DFT results

Calculations on the reaction O-H* + O-Al(NMe2)2* → (O)2Al(NMe2)* + HNMe2 (later ligand exchange; following O-H* + Al(NMe2)3 → O-Al(NMe2)2* + HNMe2; the grafted Al is bonded to one O and one OH of the surface) on hydroxylated α-Al2O3(0001), with 15.3 bridging OH per nm² (1.37 nm² cell) with RPBE//r2SCAN+rVV10 (remark: r2SCAN+rVV10 missed its lab check on barriers; the path ends above the lowest product, and the step's own rise may be far lower) yield an overall kinetic barrier (largest E_later − E_earlier over all pairs of states, counting desorption) of 0.29 eV.
With BEEF-vdW on rescaled rev-vdW-DF2 geometries, we obtain for outward diffusion of O at the Ru(0001) surface (the most weakly bound atom of an adsorbed layer of 15.7 O atoms/nm² (9 per cell), with the others left on the surface, from its most stable site 2.15 to 4.3 Å deep to that up to 2.15 Å deep) (remark: not checked against measurements) an overall classical barrier height (ZPE excluded) of 1.16 eV.